Simulation summary

crystal; system; functional; remark; oxygen 1s core-level binding energy minus its mean value in the film without defects [eV]
underdense amorphous InGaZnO4 of density 5.24 g/cm³; "O atom (neighbours Ga at 1.75 Å (which has 4 O), Zn at 1.90 Å (4 O), In at 2.16 Å (4 O); 3.3 Å from the defect) at an O vacancy holding one H (charge -1; as H on metal; the missing O was bonded to 2 In and 2 Zn; nearest metals In at 1.7 Å, Zn at 1.8 Å, In at 2.1 Å, Zn at 2.3 Å and Ga at 3.4 Å)"; r²SCAN ΔSCF; "not checked against measurements; a learned potential made the glass; it may ionize in a larger cell; metals trap two of the electrons, and in HSE06 such forms are almost never as stable as charge +1; without the cell's charged background, about 0.2 eV higher per unit of positive charge"; -0.47